Calculated properties

heavily doped GaP (F-43m) with 3.12% substitution of Ga by Mg ([Mg] = 7.7×10²⁰ cm⁻³) (regularly spaced neutral dopants, constrained to the pristine r2SCAN cell, no SO coupling) was studied in LAK on r²SCAN geometries (remark: not checked against measurements), where its E_V − E_F (undoped host with the same number of holes in jellium) equals 0.207 eV.

Within HSE06 on r²SCAN geometries, heavily doped InSb (F-43m) with 6.25% substitution of Sb by Si ([Si] = 9.0×10²⁰ cm⁻³) (non-SOC calculation, ordered array of charge-neutral dopants, undoped r2SCAN+rVV10 cell parameters) (remark: not checked against measurements) is found to have a rigid-band Fermi energy measured downward from the valence band edge of the dopant-free host at matched hole density of 0.313 eV and a density of states at E_F with the host bands unperturbed and E_F shifted to give the same hole concentration of 4.7e+21 per eV per cm³.

AlSb (F-43m) with 6.25% of the Al atoms replaced by Cd (1.1×10²¹ cm⁻³) (non-SOC calculation, ordered array of charge-neutral dopants, undoped r2SCAN+rVV10 cell parameters) was studied in TASK on r²SCAN geometries (remark: not checked against measurements), where its rigid-band Fermi energy measured downward from the valence band edge of the dopant-free host at matched hole density equals 0.283 eV and its density of states at E_F with the host bands unperturbed and E_F shifted to give the same hole concentration equals 5.9e+21 per eV per cm³.

InAs (F-43m) with 6.25% of the In atoms replaced by Hg (1.1×10²¹ cm⁻³) (non-SOC calculation, ordered array of charge-neutral dopants, undoped r2SCAN+rVV10 cell parameters) was studied in LAK on r²SCAN geometries (remark: not checked against measurements), where its E_V − E_F (undoped host with the same number of holes in jellium) equals 0.271 eV.

cubic BN (F-43m) with Be at 1.56% of the B positions and a dopant density of 1.3 × 10²¹ /cm³ (regularly spaced neutral dopants, constrained to the pristine r2SCAN cell, no SO coupling) was studied in LAK on r²SCAN geometries (remark: not checked against measurements), where its hole Fermi energy measured down from the top of the valence band equals 0.188 eV and its depth of E_F below the CB edge equals 5.671 eV.

Within DFT (r2SCAN), SiGe (F-43m) with Zn on 1.56% of the Si sites (3.7×10²⁰ cm⁻³) (ordered alloy, periodic array of neutral dopants, at the undoped r2SCAN lattice, no spin-orbit coupling) (remark: not checked against measurements) is found to have an E_V − E_F (undoped host with the same number of holes in jellium) of 0.295 eV.

Within LAK on r²SCAN geometries, InAs (F-43m) with Sn on 3.12% of the As sites (5.6×10²⁰ cm⁻³) (periodic array of neutral dopants, at the undoped r2SCAN+rVV10 lattice, no spin-orbit coupling) (remark: not checked against measurements) is found to have a rigid-band Fermi energy measured downward from the valence band edge of the dopant-free host at matched hole density of 0.176 eV and a density of states at E_F with the host bands unperturbed and E_F shifted to give the same hole concentration of 4.9e+21 per eV per cm³.

cubic BN (F-43m) with Mg on 6.25% of the B sites (5.3×10²¹ cm⁻³) (periodic array of neutral dopants, at the undoped r2SCAN lattice, no spin-orbit coupling) was studied in HSE06 on r²SCAN geometries (remark: not checked against measurements), where its E_V − E_F (undoped host with the same number of holes in jellium) equals 0.564 eV.